r2SCAN gives monoclinic AuHgS (C2/m) (remark: doubtful: two programs disagree under PBEsol) an Au–neighbour distance averaged over the 2 closest atoms of 2.310 angstrom.

r2SCAN predicts that La4RuCu2Au (Pmm2) has an Au–neighbour distance averaged over the 2 closest atoms of 3.131 angstrom.